Computed values

Mg2Ni2Ga3 [C2/m]
functional: r2SCAN
mean distance from the Ni site to its 10 nearest neighbours: 2.582 Å

Ba2Ni2Sn [C2/c]
functional: r2SCAN
mean distance from the Ni site to its 10 nearest neighbours: 3.108 Å